Simulation summary

[optB88-vdW] orthorhombic Co3Ni5 (space group Cmmm, #65): magnetic moment = 1.0 μB/atom
[PBEsol+U] monoclinic americium diiodide (AmI2) (space group P21/c, #14), (001) slab, 15.2 Å thick layer: magnetic moment = 2.3 μB/atom
[r2SCAN+rVV10] orthorhombic MnCo5Ga6(001) slab (space group Immm, #71), 18.0 Å thick layer: magnetic moment = 0.6 μB/atom
[HSE06] monoclinic MgMnF4(001) slab (space group C2/c, #15), 7.3 Å thick layer: magnetic moment = 0.8 μB/atom
[mBEEF] rhombohedral LiOsF6(10-10) slab (space group R-3, #148), 4.6 Å thick layer: magnetic moment = 0.4 μB/atom
[LDA] YMnSiN, (100) thin film, film thickness ~7 Å, plane indexed on the ordered lattice, Co replacing the outermost Mn atoms: magnetic moment = 0.3 μB/atom
[HSE06] monoclinic Mg2Sc2MnS6(110) slab (space group C2/m, #12), 10.4 Å thick layer: magnetic moment = 0.5 μB/atom
[r2SCAN] cubic Cu5O8 (space group F-43m, #216) (remark: doubtful): magnetic moment = 0.4 μB/atom